DFT results

Formula & Case & Method & Remark & Result \\
\hline
the aqueous cleavage of the Hf-N bond of Hf(OH)3-NHHf(OH)3 (a cluster model of the oxidised surface of a nitride of Hf) by HF2⁻ & 3 further explicit waters, etchant at 1 mol/L, a path on which the metal first binds the new group & ωB97M-V/SMD//B3LYP-D4 & this method missed its lab check; includes the metal's uptake of water; the metal may hold too few waters; forms with a further bridge, which can be much lower, were left out & electronic energy of the first intermediate relative to the separated reactants (with the bond whole and a new group other than water on the metal) -306.5 kJ/mol; electronic energy of the second transition state relative to the separated reactants (Hf-F forms) -277.1 kJ/mol; electronic energy of the second intermediate relative to the separated reactants (with the bond whole and a new group other than water on the metal) -337.8 kJ/mol \\
aqueous cleavage of the Ga-O bond of Ga(OH)2(H2O)-OIn(OH)2(H2O) (a cluster model of an oxide of In, Ga, Zn or Sn, such as IGZO or ITO) by HF2⁻ & 3 extra explicit H2O, [etchant] = 1 M, incoming ligand coordinates to the metal first & ωB97M-V/SMD//B3LYP-D4 & this method missed its lab check; includes the metal's uptake of water; the metal may hold too few waters; forms with a further bridge, which can be much lower, were left out & electronic energy of the first intermediate relative to the separated reactants (with the bond whole and a new group other than water on the metal) -147.2 kJ/mol; electronic energy of the second transition state relative to the separated reactants (Ga-F forms) -132.4 kJ/mol; electronic energy of the second intermediate relative to the separated reactants (with the bond whole and a new group other than water on the metal) -153.4 kJ/mol; electronic energy of the product complex relative to the separated reactants -129.4 kJ/mol \\